Compound, Symmetry, System, Method, Remark, Result
orthorhombic MnFeCo2Si2, #26, -, r²SCAN, doubtful: it includes the strain energy of another functional's geometry, energy of formation -0.37 eV per atom
trigonal SrMg2Sb2O8, #147, -, GGA-PBEsol, -, volume 17.3 Å³ per atom
monoclinic FePt3Ni8, #10, (100) plane strained biaxially by -1.5%, GGA-PBEsol, -, net moment 0.74 μB per atom
monoclinic TaMo3Se6Te2, #8, "+2% strain along the [100] axis, no transverse cell relaxation", r²SCAN, -, density of states within about 0.4 eV of the Fermi level 0.376 states/eV per atom
HfCuPb, Pnma, -2% biaxial strain in the (100) plane, MACE-MPA-0 (machine-learned potential), doubtful: it relaxed to a cell whose proportions differ from the given one's by over 8%, volume 19.6 Å³ per atom
triclinic C10H6Br6N2O2, #2, -, DD-PBE0, -, calculated smallest direct gap 4.153 eV
C7H4I2Se, P21/m, -, rVV10, -, lowest optical phonon at the zone centre (negative if imaginary) 16.46 cm⁻¹
orthorhombic CdZr3Se, #63, -, AM05, doubtful: it includes the strain energy of another functional's geometry, energy of formation -0.50 eV per atom
2H-WSSe, P63mc, -, SevenNet-l3i5 (machine-learned potential), doubtful: it includes the strain energy of another functional's geometry, energy of formation -0.68 eV per atom
tetragonal Ir3Rh5, #123, -, vdW-DF-C09, -, volume 13.8 Å³ per atom
orthorhombic Ni3Cd, #25, constrained to the Ni3Ag lattice, HSE06, -, net moment 0.52 μB per atom
tetragonal Pu2Pt2In, #127, -, LDA, not the ground state, volume 20.9 Å³ per atom
CoSn, Pm-3m, on the lattice of CoAl, LDA, doubtful, largest spin moment on one atom 0.000 μB
cubic Pt3Au, #221, -, r²SCAN, -, energy of formation 0.06 eV per atom
orthorhombic Pt2Al, #51, (100) plane strained biaxially by -3%, HSE06, -, calculated band gap 0.00 eV
C6H14N2, P21/c, +2.25% biaxial strain in the (001) plane, HSE06+BSE, -, binding energy of the lowest direct exciton 1.304 eV; energy of the lowest bright exciton 4.506 eV; refractive index at 589 nm with excitons 1.724